Task: estimate the DFT (r2SCAN) result for CoNiPt2 (P4/mmm) (remark: doubtful: it includes the strain energy of another functional's geometry).
Answer: energy of mixing from CoPt and NiPt in the P4/mmm structure 0.208 meV/atom